We ran LDA on Cr2TaNbSe8 [Pm] (remark: doubtful: it includes the strain energy of another functional's geometry) and found that its E_mix (ref. CrTaSe4 and CrNbSe4, both Pmn21) is -0.319 meV atom⁻¹.